In₆PSb₅ (No. 156) was studied in DFT (PBEsol), where its heat of formation equals -0.1 eV/atom.
Within hybrid DFT (HSE06), Ba₃Sc₂O₇ (No. 139) is found to have a heat of formation of -2.7 eV/atom.
BaCaAuGa (No. 160) was studied in DFT (r2SCAN), where its heat of formation equals -0.6 eV/atom.
AgZnHgI₅ (No. 1) was studied in rev-vdW-DF2, where its heat of formation equals -0.6 eV/atom.
Within DFT-LDA, Nb5Ge (Cmmm) (remark: doubtful: it includes the strain energy of another functional's geometry) is found to have a heat of formation of -0.2 eV/atom.
Within DFT (PBEsol), Sc₃HfNb₂P₆ (No. 12) is found to have a heat of formation of -1.3 eV/atom.
Within PET-MAD-S 1.6 (machine-learned potential), Fr₂BaSrF₆ (No. 225) is found to have a heat of formation of -3.6 eV/atom.
Within DFT-LDA, Ti₂RuRh (No. 225) (remark: doubtful: it includes the strain energy of another functional's geometry) is found to have a heat of formation of -0.7 eV/atom.